DFT results

crystal; system; functional; remark; result
amorphous SiO₂ with 4.1 OH per 100 Å² of surface; methoxytrimethylsilane adsorbed, supercell area of 1.45 nm²; transition-state theory on HSE06-D3(BJ)//r2SCAN+rVV10; "not checked against measurements; one patch of a glass that a learned potential made; the slab has a lower form"; "Arrhenius desorption activation energy of the intact molecule at 250 °C 1.02 eV; decadic logarithm of the molecular desorption rate constant in s⁻¹ at 150 °C 6.0; decadic logarithm of the molecular desorption rate constant in s⁻¹ at 250 °C 8.3; decadic logarithm of the molecular desorption rate constant in s⁻¹ at 350 °C 9.9; decadic logarithm of the molecular desorption rate constant in s⁻¹ at 450 °C 11.0"
bare W(110) slab; "MoO2Cl2 adsorbed on a full inhibitor layer of butanal (bound by butanal → C4H7O* + ½ H2; 4.0 per nm²), less one molecule per cell,, supercell area of 1.48 nm²"; transition-state theory on r2SCAN+rVV10; "not checked against measurements; with estimated vibrations"; "Arrhenius desorption activation energy of the intact molecule at 400 °C 4.13 eV; log10 A (s⁻¹), molecular desorption, 400 °C 18.0; decadic logarithm of the molecular desorption rate constant in s⁻¹ at 250 °C -21.8; decadic logarithm of the molecular desorption rate constant in s⁻¹ at 400 °C -12.9; decadic logarithm of the molecular desorption rate constant in s⁻¹ at 550 °C -7.3"
non-crystalline Si₃N₄ with 4.3 surface NH₂ and 4.3 surface NH per square nanometer; "Mo(CO)6 adsorbed on a full inhibitor layer of hexafluoroacetylacetone (enol) (bound by Hhfac + NH2* → C5HO2F6* + NH3; 1.7 per nm²), less one molecule per cell,, supercell area of 1.16 nm²"; transition-state theory on ωB97M-V//r2SCAN+rVV10; "not checked against measurements; one patch of a glass that a learned potential made; the slab has a lower form; with estimated vibrations"; "Arrhenius desorption activation energy of the intact molecule at 250 °C 0.68 eV; decadic logarithm of the molecular desorption rate constant in s⁻¹ at 150 °C 8.3; decadic logarithm of the molecular desorption rate constant in s⁻¹ at 250 °C 9.9; decadic logarithm of the molecular desorption rate constant in s⁻¹ at 350 °C 10.9"
bare Ru(0001) slab; "RuO4 adsorbed on a full inhibitor layer of bis(dimethylamino)dimethylsilane (bound by SiMe2(NMe2)2 → SiC6H17N2* + ½ H2; 1.9 per nm²), supercell area of 1.57 nm²"; transition-state theory on r2SCAN+rVV10; "not checked against measurements; the adsorbed precursor is ionized, so this holds only at about one per cell; with estimated vibrations"; "Arrhenius desorption activation energy of the intact molecule at 250 °C 1.46 eV; log10 A (s⁻¹), molecular desorption, 250 °C 15.4; decadic logarithm of the molecular desorption rate constant in s⁻¹ at 150 °C -2.1; decadic logarithm of the molecular desorption rate constant in s⁻¹ at 250 °C 1.3; decadic logarithm of the molecular desorption rate constant in s⁻¹ at 350 °C 3.5"
bare Mo(110) slab; methanesulfonic acid adsorbed, supercell area of 1.12 nm²; transition-state theory on rev-vdW-DF2//r2SCAN+rVV10; "this method missed its lab check on desorption; a lower, reacted state exists"; "Arrhenius desorption activation energy of the intact molecule at 250 °C 0.97 eV; decadic logarithm of the molecular desorption rate constant in s⁻¹ at 150 °C 5.7; decadic logarithm of the molecular desorption rate constant in s⁻¹ at 250 °C 7.9; decadic logarithm of the molecular desorption rate constant in s⁻¹ at 350 °C 9.4; decadic logarithm of the molecular desorption rate constant in s⁻¹ at 450 °C 10.5"
clean a-HfO₂ surface; butanethiol adsorbed, supercell area of 1.19 nm²; transition-state theory on rev-vdW-DF2//r2SCAN+rVV10; "this method missed its lab check on desorption; one patch of a glass that a learned potential made"; "Arrhenius desorption activation energy of the intact molecule at 250 °C 1.38 eV; decadic logarithm of the molecular desorption rate constant in s⁻¹ at 150 °C 1.8; decadic logarithm of the molecular desorption rate constant in s⁻¹ at 250 °C 5.0; decadic logarithm of the molecular desorption rate constant in s⁻¹ at 350 °C 7.1; decadic logarithm of the molecular desorption rate constant in s⁻¹ at 450 °C 8.6"
bare Cu(111) slab; (ethylcyclopentadienyl)(pyrrolyl)ruthenium adsorbed, supercell area of 0.88 nm²; transition-state theory on r2SCAN+rVV10; "a lower, reacted state exists; crowded by its periodic images"; "Arrhenius desorption activation energy of the intact molecule at 250 °C 1.51 eV; log10 A (s⁻¹), molecular desorption, 250 °C 18.0; decadic logarithm of the molecular desorption rate constant in s⁻¹ at 150 °C 0.0; decadic logarithm of the molecular desorption rate constant in s⁻¹ at 250 °C 3.5; decadic logarithm of the molecular desorption rate constant in s⁻¹ at 350 °C 5.8; decadic logarithm of the molecular desorption rate constant in s⁻¹ at 450 °C 7.4"
amorphous Al₂O₃ with 7.2 OH per 100 Å² of surface; "Mo(CO)6 adsorbed on a full inhibitor layer of ethanol (bound by EtOH + OH* → C2H5O* + H2O; 5.4 per nm²), less one molecule per cell,, supercell area of 1.11 nm²"; transition-state theory on optB88-vdW//r2SCAN+rVV10; "not checked against measurements; one patch of a glass that a learned potential made; the slab has a lower form; with estimated vibrations"; "Arrhenius desorption activation energy of the intact molecule at 250 °C 0.83 eV; decadic logarithm of the molecular desorption rate constant in s⁻¹ at 150 °C 7.3; decadic logarithm of the molecular desorption rate constant in s⁻¹ at 250 °C 9.2; decadic logarithm of the molecular desorption rate constant in s⁻¹ at 350 °C 10.5"
Cu₂O(100) model of the Cu native oxide, with 5.6 bridging OH sites per nm²; "HfCl4 adsorbed on a full inhibitor layer of aniline (bound by aniline + OH* → C6H6N* + H2O; 4.2 per nm²), less one molecule per cell,, supercell area of 1.43 nm²"; transition-state theory on HSE06-D3(BJ)//r2SCAN+rVV10; "not checked against measurements; with estimated vibrations"; "Arrhenius desorption activation energy of the intact molecule at 250 °C 1.41 eV; decadic logarithm of the molecular desorption rate constant in s⁻¹ at 150 °C 0.5; decadic logarithm of the molecular desorption rate constant in s⁻¹ at 250 °C 3.7; decadic logarithm of the molecular desorption rate constant in s⁻¹ at 350 °C 5.8"
TiN(111) surface with a full O monolayer at bulk-continuation N sites, one in three O present as O-H; dicarbonyl(cyclopentadienyl)(ethyl)ruthenium adsorbed, supercell area of 0.93 nm²; transition-state theory on rev-vdW-DF2//r2SCAN+rVV10; not checked against measurements; "Arrhenius desorption activation energy of the intact molecule at 250 °C 0.69 eV; decadic logarithm of the molecular desorption rate constant in s⁻¹ at 150 °C 10.0; decadic logarithm of the molecular desorption rate constant in s⁻¹ at 250 °C 11.6; decadic logarithm of the molecular desorption rate constant in s⁻¹ at 350 °C 12.7"